When the reaction Ta(NMe2)5 → Ta(NMe2)4* + NMe2* (dissociative adsorption) on clean ZnO(10-10) (wurtzite) (periodic surface cell, 1.34 nm²) is calculated with r2SCAN+rVV10, the new Ta-O bond length in the product is 1.89 Å and the new N-Zn bond length in the product is 1.94 Å.